First-principles data

1. α-cristobalite SiO2(101) surface with 4.9 single silanol groups per nm², band of the Si-O stretch of OH bonded to Si (the higher in wavenumber of 2 such; one mode per cell) at the reacting site after the step O-H* + HfCp(NMe2)3 → O-Hf(C5H5)(NMe2)2* + HNMe2, A_cell = 1.6 nm²: rev-vdW-DF2 (remark: such values missed their lab check in r2SCAN+rVV10; the product may have lower forms) harmonic normal-mode frequency 947 cm-1
2. amorphous HfO2 with 6.7 OH per nm², C atom (in a molecule with no bond to the surface; bonded to 3 H and C; one of 2 alike) of intact adsorbed 3-hexyne, coverage 0.84 per nm²: r2SCAN ΔSCF on r2SCAN+rVV10 geometries (remark: its lab check passed, but had no case like this; one small patch, and a learned potential made the glass) C 1s core ionization energy (relative to the vacuum level of the surface with no adsorbate, calibrated using one experimental peak) 289.47 eV